DFT results

ωB97M(2)//PBE0-D3(BJ) gives the gas-phase reaction Ru(CO)4(thf) → Ru(CO)3(thf) + CO (thf: tetrahydrofuran) (remark: this method missed its lab check) an enthalpy of bond dissociation at 298 K of 107.5 kJ mol⁻¹.
PBEsol gives 3-atom Rh cluster on H-passivated Si(111) with one H per surface Si atom (lowest-energy motif found, surface reactions not excluded) (remark: the same calculation in r2SCAN+rVV10 missed its lab check; it reacts with the surface, and a lower structure may well be missing) a binding energy per atom relative to isolated adatoms (positive = bound) of 0.57 eV, an energy per atom above the bulk-metal reference of 0.34 eV and a cohesive energy per atom of the adsorbed cluster, including its bonding to the surface, vs. free atoms (positive = bound) of 6.33 eV.
PBEsol ΔSCF on r2SCAN+rVV10 geometries gives a surface Ru atom (bonded to H, 6 Al and 4 Ru, and to S of the adsorbate; 0.2 Å above the adsorbate-free surface's top heavy atom) beside reacted MeSH (split into CH3S (on Ru) and H (on Ru)) on clean RuAl(110) surface (θ = 1.00 nm⁻²) (remark: its lab check passed, but had no case like this; other products may be lower) a ΔBE(Ru 3d5/2) vs. the substrate peak of 0.41 eV.
HSE06 gives a Si dangling bond (backed by two N and one O) with added F near the interface of Si4O5N2 on Si(001) (z = 1.9 Å into amorphous Si4O5N2, with z = 0 at interface 1) (remark: one site in one model; the site was built around H, so may be tight; a lower structure may be missing; not checked against measurements) a binding energy E_b referenced to an isolated F atom, positive for a bound state, with the defect charge unchanged at 0 of 6.68 eV, an energy required to remove F as a free atom with E_F at the top of the Si valence band of 5.55 eV, a F binding energy with respect to the isolated atom, Fermi energy at the centre of the Si band gap (positive if binding is favourable) of 6.11 eV and a binding energy relative to an isolated F atom with the Fermi level at the Si conduction band minimum (positive = bound) of 6.68 eV.
ωB97M-V//ωB97X-D3(BJ) predicts that gaseous RuI3 (name: ruthenium triiodide) has a Ru 4d contribution to the hole orbital after ionisation without geometry relaxation of 85 %, a Ru 5s contribution to the hole orbital after ionisation without geometry relaxation of 8 %, an I 5p contribution to the hole orbital after ionisation without geometry relaxation of 6 % and a root-mean-square radius of the orbital emptied on vertical ionisation of 1.2 Å.
rev-vdW-DF2//r2SCAN+rVV10 gives SiMe3(NHSiMe3) adsorbed on hydroxylated rutile SnO2(110), with 4.7 terminal OH and 4.7 bridging OH per nm² (undissociated, 0.78 molecules/nm²) (remark: not checked against measurements; depends on the slab's thickness) a ΔE_ads (negative means binding) of -0.71 eV.
r2SCAN predicts that an O atom (bonded to 2 In and 1 Ga; to 3 In and 1 Ga without the defect; 3.72 Å from the defect) at an O vacancy (charge +2; the missing O was bonded to 3 In and 1 Zn; nearest metals Zn at 2.1 Å, In at 2.2 Å, In at 2.8 Å, In at 2.9 Å and Ga at 3.1 Å) in amorphous In-Ga-Zn oxide (In:Ga:Zn = 2:1:1) (remark: not checked against measurements; a learned potential made the glass; includes a lasting rearrangement of the glass; without the cell's charged background, about 0.2 eV higher per unit of positive charge; with the core hole its sign may differ) has an initial-state O 1s core-level shift (CLS) from the mean O binding energy in the defect-free film of 0.25 eV and an O 1s binding energy shift in the initial-state approximation, relative to the same atom without the defect of -0.03 eV.
ωB97M-V//ωB97X-D3(BJ) predicts that the gas-phase dissociative ionization e⁻ + CBr2I2 → CBr2I⁺ + I + 2 e⁻ has a thermochemical onset at 0 K of 9.27 eV.